DFT results

* amorphous In-Ga-Zn-O (In:Ga:Zn = 3:1:2), O atom (neighbours Ga at 1.91 Å (which has 4 O), In at 2.14 Å (5 O), In at 2.14 Å (5 O); 2.58 Å from the defect) at an O vacancy (charge +2; the missing O was bonded to 3 In; nearest metals In at 2.1 Å, In at 2.2 Å, In at 2.6 Å, In at 2.7 Å and Zn at 3.6 Å): r²SCAN with half a core hole (remark: such values missed their lab check; a learned potential made the glass) ΔE_onset (O K-edge XAS, relative to the same atom without the defect) -0.26 eV, O K-edge XANES centroid shift (same atom, with defect minus without) -0.26 eV
* amorphous InGaZnO4, O atom (of a hydroxyl; neighbours Zn at 2.08 Å (which has 4 O), Ga at 2.13 Å (5 O), In at 2.18 Å (5 O); H at 0.974 Å; 0.97 Å from the defect) at interstitial H (charge +1; as a hydroxyl; nearest metals Zn at 2.5 Å, Ga at 2.5 Å, In at 2.6 Å, In at 3.4 Å and In at 3.4 Å): r²SCAN with half a core hole (remark: such values missed their lab check; a learned potential made the glass) ΔE_onset (O K-edge XAS, relative to the same atom without the defect) 2.36 eV, O K-edge XANES centroid shift (same atom, with defect minus without) 0.83 eV
* amorphous In-Ga-Zn-O (In:Ga:Zn = 1:2:1), O atom (neighbours Ga at 1.93 Å (which has 4 O), Ga at 2.02 Å (4 O), Zn at 2.07 Å (5 O), In at 2.30 Å (5 O); 2.9 Å from the defect) at an O vacancy (charge +2; the missing O was bonded to 2 Ga and 1 Zn; nearest metals Zn at 2.2 Å, Ga at 2.3 Å, Ga at 2.6 Å, Zn at 3.3 Å and Zn at 3.5 Å): r²SCAN with a full core hole (remark: such values missed their lab check; a learned potential made the glass) ΔE_onset (O K-edge XAS, relative to the same atom without the defect) -0.12 eV, O K-edge XANES centroid shift (same atom, with defect minus without) 0.03 eV
* amorphous In-Ga-O with In:Ga = 1:1, O atom (of a hydroxyl; neighbours In at 2.13 Å (which has 6 O), In at 2.13 Å (5 O); H at 0.982 Å; 0.98 Å from the defect) at interstitial H (charge +1; as a hydroxyl; nearest metals Ga at 2.4 Å, In at 2.7 Å, In at 2.8 Å, Ga at 3.1 Å and Ga at 3.3 Å): LAK with a full core hole on r²SCAN geometries (remark: such values missed their lab check; a learned potential made the glass) ΔE_onset (O K-edge XAS, relative to the same atom without the defect) 1.94 eV, O K-edge XANES centroid shift (same atom, with defect minus without) 0.79 eV
* amorphous In-Ga-Zn-O (In:Ga:Zn = 4:2:3), O atom (neighbours Ga at 1.81 Å (which has 4 O), Zn at 1.92 Å (4 O), In at 2.23 Å (5 O); 3.45 Å from the defect) at an O vacancy (charge 0; the missing O was bonded to 2 In and 2 Zn; nearest metals In at 1.7 Å, In at 2.2 Å, Zn at 2.2 Å, Zn at 2.6 Å and In at 3.4 Å): r²SCAN with a full core hole (remark: such values missed their lab check; a learned potential made the glass) ΔE_onset (O K-edge XAS, relative to the same atom without the defect) -0.49 eV, O K-edge XANES centroid shift (same atom, with defect minus without) 0.42 eV
* amorphous In-Ga-O with In:Ga = 3:1, O atom (neighbours Ga at 2.01 Å (which has 5 O), In at 2.18 Å (6 O), In at 2.18 Å (5 O), In at 2.19 Å (6 O); 3.07 Å from the defect) at an O vacancy (charge +2; the missing O was bonded to 3 In and 1 Ga; nearest metals Ga at 1.9 Å, In at 2.3 Å, In at 2.5 Å, In at 2.5 Å and In at 3.4 Å): LAK with a full core hole on r²SCAN geometries (remark: such values missed their lab check; a learned potential made the glass; includes a lasting rearrangement of the glass) ΔE_onset (O K-edge XAS, relative to the same atom without the defect) -0.24 eV, O K-edge XANES centroid shift (same atom, with defect minus without) 0.37 eV
* amorphous In-Zn-O with In:Zn = 1:1, O atom (neighbours Zn at 1.96 Å (which has 4 O), In at 2.12 Å (5 O), In at 2.13 Å (5 O), In at 2.23 Å (5 O); 3.53 Å from the defect) at an O vacancy (charge +2; the missing O was bonded to 4 In; nearest metals In at 1.8 Å, In at 2.3 Å, In at 2.7 Å, In at 2.7 Å and In at 3.4 Å): LAK with a full core hole on r²SCAN geometries (remark: such values missed their lab check; a learned potential made the glass; the structure isn't a minimum in HSE06; includes a lasting rearrangement of the glass) ΔE_onset (O K-edge XAS, relative to the same atom without the defect) 0.16 eV, O K-edge XANES centroid shift (same atom, with defect minus without) 0.24 eV
* amorphous In-Ga-Zn-O (In:Ga:Zn = 2:1:1), O atom (neighbours Ga at 1.84 Å (which has 3 O), In at 2.13 Å (6 O), In at 2.15 Å (6 O); 3.07 Å from the defect) at an O vacancy (charge 0; the missing O was bonded to 1 In, 1 Ga and 1 Zn; nearest metals Zn at 1.5 Å, Ga at 1.7 Å, In at 2.1 Å, Ga at 2.9 Å and Zn at 3.5 Å): r²SCAN with half a core hole (remark: such values missed their lab check; a learned potential made the glass) ΔE_onset (O K-edge XAS, relative to the same atom without the defect) -0.48 eV, O K-edge XANES centroid shift (same atom, with defect minus without) 0.13 eV
* amorphous In-Ga-Zn-O (In:Ga:Zn = 1:3:2), O atom (of a hydroxyl; neighbours Ga at 1.91 Å (which has 4 O), Ga at 1.95 Å (4 O); H at 0.993 Å; 0.99 Å from the defect) at interstitial H (charge +1; as a hydroxyl; nearest metals Ga at 2.4 Å, Ga at 2.5 Å, Ga at 2.5 Å, Ga at 2.7 Å and In at 3.2 Å): r²SCAN with half a core hole (remark: such values missed their lab check; a learned potential made the glass) ΔE_onset (O K-edge XAS, relative to the same atom without the defect) 2.00 eV, O K-edge XANES centroid shift (same atom, with defect minus without) 1.38 eV
* In2O3 in the amorphous phase, O atom (of those within 4 Å) whose 1s level changes most at an O vacancy (charge 0): r²SCAN with half a core hole (remark: such values missed their lab check; a learned potential made the glass; most sites may ionize in a larger cell; some sites aren't minima in HSE06; some sites include a lasting rearrangement of the glass) average defect-induced shift in the oxygen K-edge absorption onset over 12 sites, each referenced to the same atom without the defect -0.33 eV, chemical shift of the O K absorption edge onset relative to the same atom with no defect (bottom of the range over 12 sites) -0.89 eV, displacement of the oxygen K-edge absorption threshold energy from the same atom's defect-free value, maximum over 12 sites 0.20 eV, O K-edge NEXAFS onset shift scatter (1σ, N = 12 sites) 0.32 eV, shift of the onset of the O K-edge absorption (relative to the same atom without the defect, mean over the 5 sites where it's bonded to 3 In) -0.37 eV, shift of the onset of the O K-edge absorption (relative to the same atom without the defect, mean over the 7 sites where it's bonded to 4 In) -0.30 eV
* amorphous In-Ga-Zn oxide (In:Ga:Zn = 2:1:2), O atom (neighbours Zn at 1.93 Å (which has 4 O), Zn at 1.98 Å (4 O), Zn at 2.00 Å (4 O), In at 2.11 Å (5 O); 2.29 Å from the defect) at an O vacancy (charge +2; the missing O was bonded to 1 Ga and 3 Zn; nearest metals Ga at 1.8 Å, Zn at 2.0 Å, Zn at 2.2 Å, Zn at 2.7 Å and In at 3.6 Å): r²SCAN with a full core hole (remark: such values missed their lab check; a learned potential made the glass) ΔE_onset (O K-edge XAS, relative to the same atom without the defect) 0.14 eV, O K-edge XANES centroid shift (same atom, with defect minus without) -0.24 eV
* Ga2O3 in the amorphous phase, O atom (neighbours Ga at 1.87 Å (which has 4 O), Ga at 1.91 Å (4 O), Ga at 1.93 Å (5 O); 2.3 Å from the defect) at an O vacancy (charge +2; the missing O was bonded to 3 Ga; nearest metals Ga at 2.0 Å, Ga at 2.1 Å, Ga at 2.7 Å, Ga at 3.0 Å and Ga at 3.0 Å): LAK with a full core hole on r²SCAN geometries (remark: such values missed their lab check; a learned potential made the glass) ΔE_onset (O K-edge XAS, relative to the same atom without the defect) 0.45 eV, O K-edge XANES centroid shift (same atom, with defect minus without) 0.11 eV
* amorphous In-Ga-Zn-O (In:Ga:Zn = 4:1:1), O atom (of a hydroxyl; neighbours Zn at 2.05 Å (which has 4 O), In at 2.16 Å (6 O), In at 2.16 Å (6 O); H at 1.015 Å; 1.01 Å from the defect) at interstitial H (charge +1; as a hydroxyl; nearest metals Zn at 2.2 Å, Zn at 2.3 Å, In at 2.7 Å, In at 2.7 Å and In at 2.8 Å): r²SCAN with a full core hole (remark: such values missed their lab check; a learned potential made the glass; includes a lasting rearrangement of the glass) ΔE_onset (O K-edge XAS, relative to the same atom without the defect) 1.47 eV, O K-edge XANES centroid shift (same atom, with defect minus without) 1.17 eV
* amorphous In-Ga-Zn oxide (In:Ga:Zn = 5:1:6), O atom (neighbours Zn at 1.96 Å (which has 4 O), Zn at 1.99 Å (4 O), In at 2.05 Å (5 O); 3.53 Å from the defect) at an O vacancy (charge 0; the missing O was bonded to 2 In and 1 Ga; nearest metals Ga at 1.5 Å, In at 1.8 Å, Zn at 3.2 Å, In at 3.3 Å and Zn at 3.4 Å): r²SCAN with half a core hole (remark: such values missed their lab check; a learned potential made the glass; includes a lasting rearrangement of the glass) ΔE_onset (O K-edge XAS, relative to the same atom without the defect) 0.37 eV, O K-edge XANES centroid shift (same atom, with defect minus without) 0.09 eV
* amorphous In-Ga-Zn-O (In:Ga:Zn = 3:1:1), O atom (neighbours Ga at 1.87 Å (which has 4 O), In at 2.20 Å (5 O), In at 2.26 Å (3 O), In at 2.43 Å (6 O); 3.08 Å from the defect) at an O vacancy (charge 0; the missing O was bonded to 2 In and 1 Zn; nearest metals In at 1.3 Å, In at 2.2 Å, Zn at 2.8 Å, Ga at 3.2 Å and In at 3.5 Å): r²SCAN with a full core hole (remark: such values missed their lab check; a learned potential made the glass; includes a lasting rearrangement of the glass) ΔE_onset (O K-edge XAS, relative to the same atom without the defect) -0.24 eV, O K-edge XANES centroid shift (same atom, with defect minus without) -0.64 eV
* amorphous In-Ga-Zn oxide (In:Ga:Zn = 5:1:3), O atom (of a hydroxyl; neighbours In at 2.18 Å (which has 6 O), In at 2.19 Å (6 O), In at 2.27 Å (5 O); H at 0.984 Å; 0.98 Å from the defect) at interstitial H (charge +1; as a hydroxyl; nearest metals In at 2.3 Å, In at 2.5 Å, In at 2.6 Å, Ga at 2.6 Å and In at 3.2 Å): LAK with a full core hole on r²SCAN geometries (remark: such values missed their lab check; a learned potential made the glass) ΔE_onset (O K-edge XAS, relative to the same atom without the defect) 2.35 eV, O K-edge XANES centroid shift (same atom, with defect minus without) 0.97 eV
* amorphous In-Zn-O with In:Zn = 1:3, O atom (of a hydroxyl; neighbours Zn at 1.98 Å (which has 4 O), In at 2.17 Å (5 O), Zn at 2.33 Å (5 O); H at 0.996 Å; 1.0 Å from the defect) at interstitial H (charge +1; as a hydroxyl; nearest metals Zn at 2.5 Å, In at 2.6 Å, Zn at 2.6 Å, Zn at 2.6 Å and Zn at 2.6 Å): r²SCAN with a full core hole (remark: such values missed their lab check; a learned potential made the glass) ΔE_onset (O K-edge XAS, relative to the same atom without the defect) 1.84 eV, O K-edge XANES centroid shift (same atom, with defect minus without) 0.81 eV